Bi3Hg4K [No. 123], biaxial ε_∥ = -3%, (001) plane by hybrid DFT (HSE06) → calculated band-gap energy 0.00 eV